Computed values

rhombohedral Tl3AlF6 (thallium aluminum fluoride) (R-3); DFT-r2SCAN; modulus of elasticity in shear 5 GPa; Young's modulus E 15 GPa
mullite-type Bi2Fe2Al2O9; r²SCAN+U; modulus of elasticity in shear 61 GPa; Young's modulus E 151 GPa
tetragonal Er-Co-In compound ErCoIn5 (P4/mmm); DFT-r2SCAN; modulus of elasticity in shear 41 GPa; Young's modulus E 104 GPa
CuScSeS (P3m1); DFT-r2SCAN; modulus of elasticity in shear 33 GPa; Young's modulus E 89 GPa
cubic VTc2Ge (vanadium technetium germanide) (Fm-3m); DFT-r2SCAN; modulus of elasticity in shear 112 GPa; Young's modulus E 295 GPa
tetragonal Fe3B (I-4); DFT-r2SCAN; modulus of elasticity in shear 95 GPa; Young's modulus E 245 GPa; vs observed: Fe3B (amorphous): Young's modulus 178 GPa
tetragonal Ge1 Hf2 O8 Zr1 (I-42m); r²SCAN+rVV10; modulus of elasticity in shear 52 GPa; Young's modulus E 146 GPa
monoclinic SrAl4O7 (strontium aluminum oxide) (C2/c); DFT-r2SCAN; modulus of elasticity in shear 53 GPa; Young's modulus E 137 GPa
alpha-Al2O3 (R-3c); DFT-r2SCAN; modulus of elasticity in shear 165 GPa; Young's modulus E 407 GPa; vs observed: shear modulus 159 GPa (ceramic, 99.9% alumina, ivory grade), Young's modulus 400 GPa (rhombohedral, ceramic, 293 K)
icosahedral boron arsenide (B6As); DFT-r2SCAN; modulus of elasticity in shear 184 GPa; Young's modulus E 418 GPa
orthorhombic BaGe2; r²SCAN+rVV10; modulus of elasticity in shear 21 GPa; Young's modulus E 53 GPa
Rb2NaScF6 (Fm-3m); DFT-r2SCAN; modulus of elasticity in shear 27 GPa; Young's modulus E 68 GPa
Rh; DFT-r2SCAN; modulus of elasticity in shear 162 GPa; Young's modulus E 409 GPa; vs observed: shear modulus 147 GPa (fcc), Young's modulus 372 GPa (fcc)
CuGePSe (Pca21); DFT-r2SCAN; modulus of elasticity in shear 41 GPa; Young's modulus E 105 GPa
rhombohedral Al1 Sb1 Te1 Zn1 (R3m); r²SCAN+rVV10; modulus of elasticity in shear 29 GPa; Young's modulus E 73 GPa
NaMoO3F (P21/m); DFT-r2SCAN; modulus of elasticity in shear 26 GPa; Young's modulus E 67 GPa